{"formula": "zinc blende Al0.67Sc0.33N with Zn on 8.33% of the cation sites and Ti on 8.33% of the cation sites", "case": "stress-free, one quasi-random Al24Sc16Ti4Zn4N48 cell", "xc": "r2SCAN+rVV10", "effective coordination number of Al": 4.0, "mean bond length of aluminum atoms [angstrom]": 1.911, "effective coordination number of Sc": 3.9, "mean bond length of scandium atoms [angstrom]": 2.072, "effective coordination number of Zn": 3.9, "mean bond length of zinc atoms [angstrom]": 2.049}